Compound	Case	Theory	Remark	O 1s XPS binding energy referred to the vacuum level of the surface before adsorption and calibrated to a single measured peak [eV]	Binding energy offset of the oxygen 1s photoemission peak from the substrate's own peak [eV]	Initial-state O 1s chemical shift referenced to the substrate signal [eV]	Final-state (screening) contribution to the O 1s binding energy shift from the substrate line [eV]
(101) surface of α-cristobalite SiO2 with a single-silanol density of 4.9 nm⁻²	surface O atom (bonded to H and Si, and to Al of the adsorbate; donating an H bond to O; 0.1 Å below the adsorbate-free surface's top heavy atom) beside intact adsorbed AlMeCl2, coverage 0.61 per nm²	r²SCAN ΔSCF on r²SCAN+rVV10 geometries	its lab check passed, but had no case like this	539.86	1.89	1.68	0.21